First-principles data

C4 Ga3 Ta5 Ti2 (space group P63/mmc) by GGA-PBEsol -> density 11.17 g/cm³, states at Fermi level 0.39 per eV per atom
Ge1 K1 La1 Se4 (space group P21) by r2SCAN+rVV10 -> density 4.57 g/cm³, energy above competing phases -28 meV/atom, cohesive energy 4.24 eV/atom